At the r2SCAN level, Sn₂CGe (P6₃mc) shows a ρ of 6.072 g/cm³, an avg. NN distance rNN of 2.330 Å, a cell parameter a of 3.923 Å, a c-axis length of 13.22 Å and a mean first-shell distance ⟨R⟩ for the Sn site of 2.315 Å.
According to HSE06, ordered Sr₀.₅Ca₀.₅N₆ (F222) has a ρ of 2.448 g/cm³, an avg. NN distance rNN of 1.374 Å, a cell parameter a of 6.002 Å, a lattice parameter b of 11.35 Å, a c-axis length of 11.79 Å and an average nearest-neighbor distance around Sr (CN = 8) of 2.706 Å.
At the r2SCAN level, SrHg₂Sn₂ (I4/mmm) shows a ρ of 8.466 g/cm³, an avg. NN distance rNN of 3.004 Å, a cell parameter a of 4.776 Å, a c-axis length of 12.49 Å and a ⟨dNN⟩ (Sn site, 8-fold coordination) of 3.172 Å.
According to r2SCAN, WMoRhCu (Pmmm) has a ρ of 13.11 g/cm³, an avg. NN distance rNN of 2.665 Å, a cell parameter a of 3.696 Å, a lattice parameter b of 3.842 Å, a c-axis length of 3.980 Å and a ⟨dNN⟩ (Cu site, 12-fold coordination) of 2.716 Å.